First-principles data

With r2SCAN+rVV10, we obtain for bare Al(100) following nitrogen adsorption, 9.4 × 10¹⁴ cm⁻² N added (1.27 nm² surface cell) (remark: a rebuilt layer, which a real surface needn't reach; from a provisional projection) an ICOHP prior to modification, averaged over the intact Al–Al back bonds of a lifted surface Al that ends up bound to 3 added N of -2.58 eV and a mean ICOHP of unbroken backbonds to Al after surface modification (lifted surface Al bound to 3 of the added N atoms) of -0.52 eV.